Simulation summary

bare TiN(100), reaction [C5H9O2]* + MoO2Cl2 → Cl* + [C5H9O2]MoO2Cl* at a full inhibitor layer of pivalic acid (bound by tBuCOOH → C5H9O2* + ½ H2; 3.9 per nm²), 1.78 nm² cell, gas at 10 Pa by transition-state theory on rev-vdW-DF2//r2SCAN+rVV10 (remark: not checked against measurements; from a constrained structure, not a true saddle; its electronic state is in doubt; the reference layer relaxed to a lower form; with estimated vibrations) => log10 of the probability of reaction per gas-surface collision at 400 °C -30.3
formation of MoH(O)(OH)Br₂ from MoO₂Br₂ and H₂ via gas-phase addition by transition-state theory with Eckart tunneling on ωB97M-V//ωB97X-D3(BJ) (remark: not checked against measurements; may be far slower at low pressure) => decadic logarithm of the fraction of reactive collisions in the infinite-pressure limit at 100 °C -26.6, decadic logarithm of the fraction of reactive collisions in the infinite-pressure limit at 200 °C -22.0, decadic logarithm of the fraction of reactive collisions in the infinite-pressure limit at 300 °C -18.9, decadic logarithm of the fraction of reactive collisions in the infinite-pressure limit at 400 °C -16.6